1. diamond cubic silicon, C_i-In_Si complex, net spin 1 μB at charge 0 and 0 μB at charge -1: HISS + one-dimensional multiphonon theory with HSE06 coupling (remark: other routes probably dominate; such values missed their lab check badly, and real capture can be far faster) direct nonradiative multiphonon electron capture cross section at T = 300 K, initial charge state 0 2.6e-18 cm²
2. monoclinic hafnium oxide in P21/c, Nb_Hf-Al_Hf complex, charge +1, spin 1/2, about C1 symmetry, nucleus: Hf with 7 O at 2.03 to 2.32 Å, 2.32 Å from the atom with the most spin: HSE06 hybrid DFT (remark: a lower, rearranged state exists; the isotropic part lacks core polarization) Hf-177 isotropic HFCC -13.9 MHz, ¹⁷⁷Hf anisotropic hyperfine parameter b (A∥ = a + 2b) -0.77 MHz
3. non-crystalline In–Ga–Zn oxide with [In]:[Ga]:[Zn] = 10:1:1, Zn atom (bonded to 5 O; to 4 O without the defect; 3.89 Å from the defect) at an O vacancy holding two H (charge 0; as two H on metals; the missing O was bonded to 3 In and 1 Ga; nearest metals Ga at 1.8 Å, In at 2.3 Å, In at 2.4 Å, In at 2.5 Å and In at 3.6 Å): r2SCAN meta-GGA (remark: not checked against measurements; a learned potential made the glass; includes a lasting rearrangement of the glass; with the core hole its sign may differ) initial-state ΔBE(Zn 1s) vs. the Zn mean in the defect-free film 0.03 eV, initial-state ΔBE(Zn 1s) vs. the same atom without the defect -0.39 eV
4. amorphous In-Ga-O with In:Ga = 2:1, O atom (bonded to 1 In and 2 Ga at 1.87 to 2.37 Å), defect-free, quenched sample 5: r2SCAN with semicore states (remark: such values missed their lab check; a learned potential made the glass) nuclear quadrupole coupling constant C_Q of ¹⁷O 5.94 MHz
5. AlN(0001) covered with H, reaction B(C2H5)3(g) + H* → B(C2H5)2* + C2H6(g) (exchange with a surface group; the molecule's C atom bonds to the surface group's H atom, and the rest of the molecule stays on the surface) at a surface Al atom, H on three top atoms in four, 1.00 nm² cell: r2SCAN+rVV10 ZPVE correction to ΔE‡ referenced to the adsorbed reactants 0.02 eV, zero-point energy of the transition state relative to that of the isolated reactants 0.03 eV, zero-point vibrational energy (ZPVE) correction to the adsorption energy prior to reaction 0.01 eV, zero-point vibrational energy (ZPVE) correction to the energy of reaction, from separated reactants to separated products 0.00 eV
6. an extra C atom in amorphous Ta50Si20N30, in one cell, at the highest saddle of the easiest endless path, with nearby atoms Si 1.91, Ta 2.11, Ta 2.15, Ta 2.33, Ta 2.53 Å away, without zero-point energy: r2SCAN meta-GGA (remark: not checked against measurements; a cell of the glass isn't fully settled; the settled glass's own saddles weren't calculated, which makes the barrier unsure; for H in metallic glasses such barriers are mostly above the measured ones; a learned potential made the glass) solution energy plus diffusion barrier per atom, from diamond 2.32 eV
7. V_Ga near the interface of Al2SiO5 with the (0001) face of GaN, 3.5 Å into the GaN from interface 1, the Ga face, (0001), of GaN against Al2SiO5, at a site bonded to 4 N: HSE06 hybrid DFT (remark: one site in one model) total spin magnetic moment (q = -2) 1 μ_B, minimum nitrogen–nitrogen separation across the vacancy in the -2 charge state 3.46 Å, highest Hirshfeld atomic spin density, on N, q = -2 0.75 μ_B
8. cyclo[C(CH3)(SiH2)CHCHCHCH] adsorbed on Si-terminated ZrSi2(021) (axes c < a < b): rev-vdW-DF2 C–Si bond distance in the adsorbate 1.93 Å, d_max(Si-H) within the adsorbate 1.56 Å
9. MoSi2 in I4/mmm, interstitial Mn: r2SCAN meta-GGA Bader charge on Mn -1.17 e, magnetic moment on the Mn atom 1.89 μ_B, V_rel 20.4 Å³, shortest Mn-Si interatomic distance 2.10 Å, shortest Mn-Mo interatomic distance 2.49 Å
10. rutile germanium dioxide, Cd_Ge, charge -1, spin 1/2, about D2h symmetry, nucleus: O with 2 Ge at 1.83 to 1.85 Å and 1 Cd at 2.07 Å, 2.07 Å from the atom with the most spin, mean of 4 alike: r2SCAN on HSE06 geometries (remark: in a test radical the isotropic part was over 25% off the all-electron value) ¹⁷O Fermi contact term -44.3 MHz, ¹⁷O anisotropic hfi parameter (A∥ − a)/2 -28.5 MHz
11. gas-phase reaction MoH2Cp2 + cyclo[NHSiH2NHSiH2] → MoH(cyclo[NSiH2NHSiH2])Cp2 + H2, second reactant: a molecular model of a silazane ring of two Si; surface modeled: silicon nitride: transition-state theory with Eckart tunneling on ωB97M-V//ωB97X-D3(BJ) (remark: not checked against measurements; a structure keeps a stray imaginary mode) base-10 logarithm of the limiting high-pressure rate constant k∞ in cm³ molecule⁻¹ s⁻¹ at 100 °C -48.0, base-10 logarithm of the limiting high-pressure rate constant k∞ in cm³ molecule⁻¹ s⁻¹ at 200 °C -41.1, base-10 logarithm of the limiting high-pressure rate constant k∞ in cm³ molecule⁻¹ s⁻¹ at 300 °C -36.5, base-10 logarithm of the limiting high-pressure rate constant k∞ in cm³ molecule⁻¹ s⁻¹ at 400 °C -33.2
12. the gas-phase dissociative ionization e⁻ + WOCl4(thf) → WOCl4 + THF⁺ + 2 e⁻, thf: tetrahydrofuran: r2SCAN-D4//ωB97X-D3(BJ) (remark: not checked against measurements) thermochemical threshold at 0 K 9.75 eV
13. α-cristobalite SiO2(101) with a single-silanol density of 4.9 nm⁻², loss peak (mostly the bend of OH bonded to Hf and Si) in the infrared difference spectrum (after less before, reacting groups only, field normal to the surface, 20 cm-1 line width) of the step O-HfBr3* + H2S → O-HfBr2(SH)* + HBr (earlier: HfBr4 binds at O-H and loses Br as HBr), 1.6 nm² cell: r2SCAN+rVV10 (remark: such values missed their lab check in r2SCAN+rVV10; the product may have lower forms) band position (harmonic approximation) 1145 cm⁻¹
14. bulk solid ZnF2 in P42/mnm, etch reaction ZnF2(s) + 2 CF3COOH(g) → Zn(CF3COO)2(g) + 2 HF(g): r2SCAN+rVV10 energy of the overall reaction per atom removed 2.37 eV
15. one Zn adatom at the triangular-microfaceted B step of the Al(111) surface: transition-state theory on PBEsol with r2SCAN+rVV10's prefactor (remark: the same calculation in r2SCAN+rVV10 missed its lab check on barriers) adatom jump rate per path on the terrace at 25 °C 6.8e+10 s⁻¹
16. CaTiO3 perovskite with combined La_Ca and K_Ca substitution (1 and 1 per 8 f.u.), lowest arrangement found, stress-free, space group R3, pseudocubic axes a ≤ b ≤ c: r2SCAN+rVV10 (remark: not checked against measurements; the perovskite cell's tilts and polarity may come from its cation order; the cell is polar, so this may be a frozen ferroelectric's response; includes local shifts around the defects) point-charge polarization with formal ionic charges 24.5 μC cm⁻²